Simulation summary

PBEsol ΔSCF on r²SCAN+rVV10 geometries gives a surface Co atom (bonded to H and 9 Co, and to Si of the adsorbate; 0.1 Å above the adsorbate-free surface's top heavy atom; one of 2 alike) beside reacted SiH2Cl2 (split into Cl2Si (on Co) and 2 × H (on Co)) on clean Co(0001) surface (at a coverage of 1.19/nm²) (remark: its lab check passed, but had no case like this; other products may be lower; about the mean of a spin-split line) a XPS chemical shift of Co 2p3/2 from the substrate component of 0.01 eV.
PBEsol ΔSCF on r²SCAN+rVV10 geometries gives a surface Co atom (bonded to 7 Si, and to Si of the adsorbate; 0.4 Å below the adsorbate-free surface's top heavy atom) beside reacted SiHMe3 (split into C3H9Si (on Co) and H (on Co and Si)) on clean Si-Co-Si trilayer-terminated CoSi2(111) (at a coverage of 0.91/nm²) (remark: its lab check passed, but had no case like this; other products may be lower) a XPS chemical shift of Co 2p3/2 from the substrate component of -0.05 eV.